ωB97X-D3(BJ) gives gaseous CH2CHO⁻ (singlet, anion of: vinoxy radical) a Hirshfeld charge on the CH2 group of -0.40 e, a Hirshfeld charge on the CH group of -0.12 e and a Hirshfeld charge on the O atom of -0.49 e.
ωB97X-D3(BJ) gives gaseous CH2SH⁺ (singlet, cation of: sulfanylmethyl radical) a Hirshfeld charge on the CH2 group of 0.42 e and a Hirshfeld charge on the SH group of 0.58 e.
ωB97X-D3(BJ) predicts that gaseous H2CN (name: methaniminyl radical) has a Hirshfeld charge on the CH2 group of 0.17 e, a Hirshfeld charge on the N atom of -0.17 e, a Hirshfeld spin population on the CH2 group of 0.17 and a Hirshfeld spin population on the N atom of 0.83.
ωB97X-D3(BJ) gives gaseous C2F5CH=CH2 (name: 3,3,4,4,4-pentafluoro-1-butene) a Hirshfeld charge on the CH2 group of 0.07 e, a Hirshfeld charge on the CH group of -0.03 e, a least positive Hirshfeld charge on one C atom that bears no H of 0.11 e, a most positive Hirshfeld charge on one C atom that bears no H of 0.19 e, a least positive Hirshfeld charge on one F atom of -0.07 e and a most positive Hirshfeld charge on one F atom of -0.06 e.
ωB97X-D3(BJ) gives gaseous CH2SiH3 (name: silylmethyl radical) a Hirshfeld charge on the CH2 group of -0.08 e, a Hirshfeld charge on the SiH3 group of 0.08 e, a Hirshfeld spin population on the CH2 group of 0.85 and a Hirshfeld spin population on the SiH3 group of 0.15.
ωB97X-D3(BJ) predicts that gaseous C2H3Cl⁺ (doublet, cation of: chloroethylene) has a Hirshfeld charge on the CH2 group of 0.41 e, a Hirshfeld charge on the CH group of 0.26 e, a Hirshfeld charge on the Cl atom of 0.33 e, a Hirshfeld spin population on the CH2 group of 0.49, a Hirshfeld spin population on the CH group of 0.22 and a Hirshfeld spin population on the Cl atom of 0.29.
ωB97X-D3(BJ) predicts that gaseous C2H5⁺ (singlet, cation of: ethyl radical) has a Hirshfeld charge on the CH2 group of 0.40 e and a Hirshfeld charge on the CH3 group of 0.60 e.
ωB97X-D3(BJ) gives gaseous CH2=CHCN⁻ (doublet, anion of: acrylonitrile) (remark: more diffuse functions might bind the anion more; the ion is at best metastable) a Hirshfeld charge on the CH2 group of -0.32 e, a Hirshfeld charge on the CH group of -0.21 e, a Hirshfeld charge on the C atom that bears no H of -0.04 e, a Hirshfeld charge on the N atom of -0.44 e, a Hirshfeld spin population on the CH2 group of 0.52 and a Hirshfeld spin population on the CH group of 0.23.